Formula; System; Theory; Remark; Result
amorphous HfO2 with 6.7 OH per nm²; "reaction Hf(NMe2)4 → HfC8H24N4(H)* (in which the surface's O-H bond parts, with what it took from the surface in brackets; Hf(NMe2)4 = tetrakis(dimethylamido)hafnium) at a full inhibitor layer of (dimethylamino)trimethylsilane (bound by SiMe3(NMe2) + H* → SiC3H9* + C2H7N; 2.5 per nm²), 1.19 nm² cell, gas at 10 Pa"; transition-state theory on rev-vdW-DF2//r2SCAN+rVV10; "not checked against measurements; a product has no bond to the surface, and might desorb; one patch of a glass that a learned potential made; the product can fall back, so it assumes a further step that takes 1 s; with estimated vibrations"; "log10 of the site-normalized net reaction rate in s⁻¹ at 150 °C, with competing channels neglected -16.1; log10 of the site-normalized net reaction rate in s⁻¹ at 250 °C, with competing channels neglected -17.0; log10 of the site-normalized net reaction rate in s⁻¹ at 350 °C, with competing channels neglected -17.6"
bare W(110) slab; "reaction [C2H6N]* + Ru(EtCp)2 → EtCp* + [C2H6N]Ru(EtCp) (Ru(EtCp)2 = bis(ethylcyclopentadienyl)ruthenium) at a full inhibitor layer of bis(dimethylamino)dimethylsilane (bound by SiMe2(NMe2)2 → SiC4H12N* + C2H6N*; 1.3 per nm²), lateral cell area 1.48 nm², under 10 Pa of gas"; transition-state theory on r2SCAN+rVV10; "not checked against measurements; from a constrained structure, not a true saddle; the final products' energy is unknown; with estimated vibrations"; "log10 of the site-normalized net reaction rate in s⁻¹ at 150 °C, with competing channels neglected -48.2; log10 of the site-normalized net reaction rate in s⁻¹ at 250 °C, with competing channels neglected -39.3; log10 of the site-normalized net reaction rate in s⁻¹ at 350 °C, with competing channels neglected -33.3"
hydroxylated m-ZrO2(-111) with 4.5 bridging OH/nm²; "reaction Zr(NMe2)4 → Zr(NMe2)3* + NMe2* (with further changes of bonds; Zr(NMe2)4 = tetrakis(dimethylamido)zirconium), lateral cell area 1.33 nm², under 10 Pa of gas"; transition-state theory on rev-vdW-DF2//r2SCAN+rVV10; "this method missed its lab check on sticking probabilities; a lower path may exist; includes a rearrangement of the surface; other bonds change too; with estimated vibrations"; "log10 of the site-normalized net reaction rate in s⁻¹ at 150 °C, with competing channels neglected -3.1; log10 of the site-normalized net reaction rate in s⁻¹ at 250 °C, with competing channels neglected 0.0; log10 of the site-normalized net reaction rate in s⁻¹ at 350 °C, with competing channels neglected -0.7; log10 of the site-normalized net reaction rate in s⁻¹ at 450 °C, with competing channels neglected -1.7"
amorphous SiO2 with 4.1 OH per nm²; "reaction [C7H17NO2Si]H* + Hf(NMe2)4 → [C7H17NO2Si]Hf(NMe2)3* + HNMe2 (Hf(NMe2)4 = tetrakis(dimethylamido)hafnium) at a full inhibitor layer of (3-aminopropyl)triethoxysilane (bound by APTES + H* → SiC7H18NO2* + C2H6O; 1.4 per nm²), 1.45 nm² cell, gas at 10 Pa"; transition-state theory on rev-vdW-DF2//r2SCAN+rVV10; "not checked against measurements; a higher saddle may lie on the way; one patch of a glass that a learned potential made; the slab has a lower form; with estimated vibrations"; "log10 of the site-normalized net reaction rate in s⁻¹ at 150 °C, with competing channels neglected -0.1; log10 of the site-normalized net reaction rate in s⁻¹ at 250 °C, with competing channels neglected -0.6; log10 of the site-normalized net reaction rate in s⁻¹ at 350 °C, with competing channels neglected -0.9"
bare Cu(111) slab; reaction FC6H4NH2 → C6H5FN* + H* (by N-H scission), lateral cell area 0.88 nm², under 10 Pa of gas; transition-state theory on rev-vdW-DF2//r2SCAN+rVV10; "this method missed its lab check on sticking probabilities; assumes that the H is carried off"; "log10 of the site-normalized net reaction rate in s⁻¹ at 150 °C, with competing channels neglected -6.8; log10 of the site-normalized net reaction rate in s⁻¹ at 250 °C, with competing channels neglected -5.6; log10 of the site-normalized net reaction rate in s⁻¹ at 350 °C, with competing channels neglected -4.7; log10 of the site-normalized net reaction rate in s⁻¹ at 450 °C, with competing channels neglected -4.0"
clean TiN(100); "reaction Ru(dmbd)(CO)3 → RuC9H10O3* (in which its C bonds to the surface's N; Ru(dmbd)(CO)3 = tricarbonyl(2,3-dimethylbutadiene)ruthenium), lateral cell area 1.16 nm², under 10 Pa of gas"; transition-state theory on optB88-vdW//r2SCAN+rVV10; "r2SCAN+rVV10 missed its lab check on sticking probabilities; the product can fall back, so it assumes a further step that takes 1 s"; "log10 of the site-normalized net reaction rate in s⁻¹ at 150 °C, with competing channels neglected -4.0; log10 of the site-normalized net reaction rate in s⁻¹ at 250 °C, with competing channels neglected -5.2; log10 of the site-normalized net reaction rate in s⁻¹ at 350 °C, with competing channels neglected -7.0; log10 of the site-normalized net reaction rate in s⁻¹ at 450 °C, with competing channels neglected -8.2"
bare Ru(0001) slab; "reaction HfCl4 → HfCl3* + Cl* at a full inhibitor layer of 1-hexyne (bound by BuCCH → C6H9* + ½ H2; 6.3 per nm²), lateral cell area 1.57 nm², under 10 Pa of gas"; transition-state theory on rev-vdW-DF2//r2SCAN+rVV10; "not checked against measurements; from a constrained structure, not a true saddle; the final products' energy is unknown; the inhibitors move aside, over an unknown barrier; with estimated vibrations"; "log10 of the site-normalized net reaction rate in s⁻¹ at 150 °C, with competing channels neglected -75.8; log10 of the site-normalized net reaction rate in s⁻¹ at 250 °C, with competing channels neglected -61.4; log10 of the site-normalized net reaction rate in s⁻¹ at 350 °C, with competing channels neglected -51.6"
amorphous Si3N4 with 4.3 NH2 and 4.3 NH per nm²; "reaction [C2H3O2]* + HfI4 → I* + [C2H3O2]HfI3 at a full inhibitor layer of acetic acid (bound by AcOH + NH2* → C2H3O2* + NH3; 4.3 per nm²), less one molecule per cell,, 1.16 nm² cell, gas at 10 Pa"; transition-state theory on HSE06-D3(BJ)//r2SCAN+rVV10; "not checked against measurements; its edge-sharing tetrahedra may be unusually reactive; one patch of a glass that a learned potential made; the slab has a lower form; with estimated vibrations"; "log10 of the site-normalized net reaction rate in s⁻¹ at 150 °C, with competing channels neglected -20.3; log10 of the site-normalized net reaction rate in s⁻¹ at 250 °C, with competing channels neglected -14.0; log10 of the site-normalized net reaction rate in s⁻¹ at 350 °C, with competing channels neglected -9.6"
amorphous Al2O3 surface with an OH density of 7.2 nm⁻²; "reaction O-H* + MoCp2H2 → O-MoH2(C5H5)* + CpH (MoCp2H2 = bis(cyclopentadienyl)dihydridomolybdenum) at a full inhibitor layer of aniline (bound by aniline + OH* → C6H6N* + H2O; 4.5 per nm²), lateral cell area 1.11 nm², under 10 Pa of gas"; transition-state theory on rev-vdW-DF2//r2SCAN+rVV10; "not checked against measurements; from a constrained structure, not a true saddle; one patch of a glass that a learned potential made; the final products' energy is unknown; the slab has a lower form; with estimated vibrations"; "log10 of the site-normalized net reaction rate in s⁻¹ at 150 °C, with competing channels neglected -89.4; log10 of the site-normalized net reaction rate in s⁻¹ at 250 °C, with competing channels neglected -72.4; log10 of the site-normalized net reaction rate in s⁻¹ at 350 °C, with competing channels neglected -60.9"
amorphous TiO2 with 4.1 OH per nm²; reaction O-H* + HfCpCl3 → O-Hf(C5H5)Cl2* + HCl (HfCpCl3 = trichloro(cyclopentadienyl)hafnium), 1.46 nm² cell, gas at 10 Pa; transition-state theory on optB88-vdW//r2SCAN+rVV10; "r2SCAN+rVV10 missed its lab check on sticking probabilities; one patch of a glass that a learned potential made; with estimated vibrations"; "log10 of the site-normalized net reaction rate in s⁻¹ at 150 °C, with competing channels neglected 4.1; log10 of the site-normalized net reaction rate in s⁻¹ at 250 °C, with competing channels neglected 4.1; log10 of the site-normalized net reaction rate in s⁻¹ at 350 °C, with competing channels neglected 4.1; log10 of the site-normalized net reaction rate in s⁻¹ at 450 °C, with competing channels neglected 4.0"
amorphous Ta2O5 surface with an OH density of 4.7 nm⁻²; "reaction C3H9Si* + H2O → C3H10OSi + H* at a full inhibitor layer of (dimethylamino)trimethylsilane (bound by SiMe3(NMe2) + H* → SiC3H9* + C2H7N; 3.9 per nm²), lateral cell area 1.27 nm², under 10 Pa of gas"; transition-state theory on r2SCAN+rVV10; "this method missed its lab check on layers' densities and losses; a higher saddle may lie on the way; one patch of a glass that a learned potential made; the loss may only thin the layer; the slab has a lower form; with estimated vibrations"; "log10 of the site-normalized net reaction rate in s⁻¹ at 150 °C, with competing channels neglected -11.2; log10 of the site-normalized net reaction rate in s⁻¹ at 250 °C, with competing channels neglected -8.8; log10 of the site-normalized net reaction rate in s⁻¹ at 350 °C, with competing channels neglected -7.2; log10 of the site-normalized net reaction rate in s⁻¹ at 450 °C, with competing channels neglected -6.0"
bare Mo(110) slab; "reaction Mo(PhEt)2 → C16H19Mo* + H* (by C-H scission; Mo(PhEt)2 = bis(ethylbenzene)molybdenum) at a full inhibitor layer of trimethoxy(propyl)silane (bound by Si(nPr)(OMe)3 → SiC5H13O2* + CH2O* + ½ H2; 2.0 per nm²), less one molecule per cell,, lateral cell area 1.54 nm², under 10 Pa of gas"; transition-state theory on rev-vdW-DF2//r2SCAN+rVV10; "not checked against measurements; from a constrained structure, not a true saddle; with estimated vibrations"; "log10 of the site-normalized net reaction rate in s⁻¹ at 150 °C, with competing channels neglected 4.2; log10 of the site-normalized net reaction rate in s⁻¹ at 250 °C, with competing channels neglected 4.1; log10 of the site-normalized net reaction rate in s⁻¹ at 350 °C, with competing channels neglected 4.1"
AlN(0001) with three NH2 and one NH3 per four surface Al atoms; reaction N-H* + MoO2(acac)2 → N-MoO2(acac)* + Hacac (MoO2(acac)2 = bis(acetylacetonato)dioxomolybdenum), lateral cell area 1.00 nm², under 10 Pa of gas; transition-state theory on HSE06-D3(BJ)//r2SCAN+rVV10; "r2SCAN+rVV10 missed its lab check on sticking probabilities; a higher saddle may lie on the way; an unconfirmed saddle; an upper limit; crowded by its periodic images; from a constrained structure, not a true saddle; other bonds change too; the polar slab has an unscreened field"; "log10 of the site-normalized net reaction rate in s⁻¹ at 150 °C, with competing channels neglected -10.8; log10 of the site-normalized net reaction rate in s⁻¹ at 250 °C, with competing channels neglected -9.4; log10 of the site-normalized net reaction rate in s⁻¹ at 350 °C, with competing channels neglected -8.4; log10 of the site-normalized net reaction rate in s⁻¹ at 450 °C, with competing channels neglected -7.7"
Si0.5Ge0.5(100)-(2×1), with one Cl on each dimer atom; reaction Cl* + SiHCl3 → H* + SiCl4, 1.22 nm² cell, gas at 10 Pa; transition-state theory on rev-vdW-DF2//r2SCAN+rVV10; "this method missed its lab check on sticking probabilities; one random arrangement of the alloy"; "log10 of the site-normalized net reaction rate in s⁻¹ at 150 °C, with competing channels neglected -17.6; log10 of the site-normalized net reaction rate in s⁻¹ at 250 °C, with competing channels neglected -14.3; log10 of the site-normalized net reaction rate in s⁻¹ at 350 °C, with competing channels neglected -12.0; log10 of the site-normalized net reaction rate in s⁻¹ at 450 °C, with competing channels neglected -10.4"
bare (001) face of TiSi2 in the C54 structure (Strukturbericht notation); "reaction MoCl5 → MoCl4* + Cl* at a full inhibitor layer of trimethoxy(propyl)silane (bound by Si(nPr)(OMe)3 → SiC5H13O2* + CH3O*; 1.3 per nm²), lateral cell area 1.57 nm², under 10 Pa of gas"; transition-state theory on optB88-vdW//r2SCAN+rVV10; "not checked against measurements; an unconfirmed saddle; other bonds change too; the inhibitors move aside, over an unknown barrier; the product can fall back, so it assumes a further step that takes 1 s; the slab has a lower form; with estimated vibrations"; "log10 of the site-normalized net reaction rate in s⁻¹ at 250 °C, with competing channels neglected 3.9; log10 of the site-normalized net reaction rate in s⁻¹ at 400 °C, with competing channels neglected 3.5; log10 of the site-normalized net reaction rate in s⁻¹ at 550 °C, with competing channels neglected 3.3"
dimerized Si(100)-(2×1) surface saturated with one H atom per dimer atom; reaction Si-H* + MoO2Br2 → Si-Br* + MoHO2Br, lateral cell area 1.18 nm², under 10 Pa of gas; transition-state theory on optB88-vdW//r2SCAN+rVV10; "r2SCAN+rVV10 missed its lab check on sticking probabilities; with estimated vibrations"; "log10 of the site-normalized net reaction rate in s⁻¹ at 150 °C, with competing channels neglected -7.1; log10 of the site-normalized net reaction rate in s⁻¹ at 250 °C, with competing channels neglected -6.0; log10 of the site-normalized net reaction rate in s⁻¹ at 350 °C, with competing channels neglected -5.2; log10 of the site-normalized net reaction rate in s⁻¹ at 450 °C, with competing channels neglected -4.6"
bare Co(0001) slab; reaction Ti(NMe2)4 → Ti(NMe2)3* + NMe2* (Ti(NMe2)4 = tetrakis(dimethylamido)titanium), lateral cell area 0.84 nm², under 10 Pa of gas; transition-state theory on r2SCAN+rVV10; "this method missed its lab check on sticking probabilities; crowded by its periodic images; the product can fall back, so it assumes a further step that takes 1 s; the saddle may be that of another motion"; "log10 of the site-normalized net reaction rate in s⁻¹ at 150 °C, with competing channels neglected -0.2; log10 of the site-normalized net reaction rate in s⁻¹ at 250 °C, with competing channels neglected -0.1; log10 of the site-normalized net reaction rate in s⁻¹ at 350 °C, with competing channels neglected -1.0; log10 of the site-normalized net reaction rate in s⁻¹ at 450 °C, with competing channels neglected -3.3"
Mo native oxide, modeled as a-MoO3 with 4.1 OH/nm²; "reaction HfCp2Me2 → HfC12H16* (in which its Hf-C bond parts; HfCp2Me2 = bis(cyclopentadienyl)dimethylhafnium), lateral cell area 1.46 nm², under 10 Pa of gas"; transition-state theory on HSE06-D3(BJ)//r2SCAN+rVV10; "r2SCAN+rVV10 missed its lab check on sticking probabilities; a spin crossing wasn't calculated; an upper limit; no saddle was found; one patch of a glass that a learned potential made"; "log10 of the site-normalized net reaction rate in s⁻¹ at 150 °C, with competing channels neglected 4.1; log10 of the site-normalized net reaction rate in s⁻¹ at 250 °C, with competing channels neglected 4.1; log10 of the site-normalized net reaction rate in s⁻¹ at 350 °C, with competing channels neglected 4.1; log10 of the site-normalized net reaction rate in s⁻¹ at 450 °C, with competing channels neglected 4.0"